crystal, symmetry, case, theory, adsorption energy E_ads of CO calculated with the HSE06 hybrid functional [eV]
Mg2NiF6(110) surface, "P42/mnm, no. 136", -, the study of adsorption in HSE06 (starting from r²SCAN's structures), -0.63
CdZn2Te3(010) surface, "Cc, no. 9", -, the study of adsorption in HSE06 (starting from r²SCAN+rVV10's structures), -0.17
Ni37Os2O40(001) surface, "P-1, no. 2", -, the study of adsorption in HSE06 (starting from r²SCAN's structures), -3.29
Cu2TiCl6(001) surface, "P-1, no. 2", slab: large, the study of adsorption in HSE06 (starting from r²SCAN+rVV10's structures), -0.53
Ca4GeI4(001) surface, "C2/m, no. 12", slab: large, the study of adsorption in HSE06 (starting from r²SCAN+rVV10's structures), -0.27
Li5TiP3(010) surface, "Imm2, no. 44", slab: large, the study of adsorption in HSE06 (starting from r²SCAN's structures), -0.27
BeGa2SiAs4(100) surface, "I-4, no. 82", slab: large, the study of adsorption in HSE06 (starting from r²SCAN's structures), -0.89
Ba4Pd2ZrO8(001) surface, "Immm, no. 71", slab: large, the study of adsorption in HSE06 (starting from r²SCAN's structures), -0.67